Computed values

| Crystal | Symmetry | System | Theory | Defect formation energy [eV] |
|---|---|---|---|---|
| BaTiNiAs2 | I-4m2 | neutral Ni-on-Ti antisite, 25-atom cell, from the pure elements | r²SCAN | 2.0 |